formula & symmetry & case & method & result \\
\hline
Ti6O & P-31m & +2% biaxial strain in the (11-20) plane & BEEF-vdW & density of states within about 0.2 eV of the Fermi level 0.865 states/eV per atom; energy relative to the unstrained cell 8.454 meV/atom; mean in-plane stress, positive in tension 4.229 GPa \\
cubic InPdIrHf & F-43m & - & DFT (PBEsol) & density of states within about 0.2 eV of the Fermi level 0.573 states/eV per atom; mean Fermi velocity 4.809 10⁵ m/s; shear modulus (Hill average) 34.29 GPa; Young's modulus (Hill average) 97.03 GPa; elastic constant C11 198.4 GPa; elastic constant C12 185.6 GPa \\
orthorhombic GaCuMo$_{2}$ & Pmmm & in the V$_{2}$CuGa lattice & DFT-LDA & density of states within about 0.2 eV of the Fermi level 0.521 states/eV per atom; mean Fermi velocity 5.545 10⁵ m/s \\
rhombohedral CuNiSr$_{2}$ & R3m & - & HSE06 hybrid DFT & density of states within about 0.2 eV of the Fermi level 0.671 states/eV per atom \\
Nb2MoAu2 & I4/mmm & - & r2SCAN-L & density of states within about 0.2 eV of the Fermi level 0.562 states/eV per atom \\
tetragonal GaCuMg$_{4}$ & I422 & biaxial ε$_{∥}$ = -1.5%, (100) plane & HSE06 hybrid DFT & density of states within about 0.2 eV of the Fermi level 0.354 states/eV per atom; mean in-plane stress, positive in tension -0.315 GPa \\
hexagonal TaS (tantalum monosulfide) & P-6m2 & - & DFT (PBEsol) & density of states within about 0.2 eV of the Fermi level 0.594 states/eV per atom; mean Fermi velocity 6.543 10⁵ m/s; shear modulus (Hill average) 101.3 GPa; Young's modulus (Hill average) 263.0 GPa; elastic constant C11 315.5 GPa; elastic constant C12 142.9 GPa \\
Rh2ZnAl & P4/mmm & - & AM05 & density of states within about 0.2 eV of the Fermi level 0.276 states/eV per atom; mean Fermi velocity 7.237 10⁵ m/s \\
orthorhombic Pt$_{3}$Na$_{2}$Se$_{4}$ & Fmmm & - & DFT (PBEsol) & density of states within about 0.2 eV of the Fermi level 0.074 states/eV per atom \\
tetragonal NiRu$_{2}$Nb & P4/mmm & - & AM05 & density of states within about 0.2 eV of the Fermi level 0.846 states/eV per atom; mean Fermi velocity 4.238 10⁵ m/s \\
trigonal TiTa$_{2}$Si$_{2}$C$_{5}$ & P3m1 & under biaxial strain of -4.5% in the (11-20) plane, other dimensions fixed & r2SCAN+rVV10+SOC & density of states within about 0.2 eV of the Fermi level 0.264 states/eV per atom \\
tetragonal AgPt$_{2}$Ta & P4/mmm & - & HSE06 hybrid DFT & density of states within about 0.2 eV of the Fermi level 0.504 states/eV per atom; mean Fermi velocity 5.025 10⁵ m/s \\
VAl & Cm & - & HISS & density of states within about 0.2 eV of the Fermi level 0.448 states/eV per atom \\
rhombohedral CdAuNiSr & R3m & in the SrNiAuZn lattice & DFT (PBEsol) & density of states within about 0.2 eV of the Fermi level 0.399 states/eV per atom; mean Fermi velocity 5.538 10⁵ m/s \\
Ta2In & I4/mmm & - & HSE06 hybrid DFT & density of states within about 0.2 eV of the Fermi level 0.519 states/eV per atom; mean Fermi velocity 5.357 10⁵ m/s \\
Si3Al5 & Cmmm & on the lattice of Ga3Al5 & DFT (PBEsol) & density of states within about 0.2 eV of the Fermi level 0.436 states/eV per atom \\